When a surface W atom (bonded to 2 H and 10 W, and to C and Hf of the adsorbate; 0.1 Å above the adsorbate-free surface's top heavy atom) beside reacted HfCp2Cl2 (split into C10H9ClHf (on W), H (on W) and Cl (on W)) on clean W(110) surface (adsorbed at an areal density of 0.88/nm²) is calculated with PBEsol ΔSCF on r2SCAN+rVV10 geometries (remark: its lab check passed, but had no case like this; other products may be lower), the W 4f7/2 XPS peak position on a Fermi-referenced binding-energy scale calibrated with one measured line is 31.42 eV and the ΔE$_{B}$(W 4f7/2) relative to the substrate line is 0.03 eV.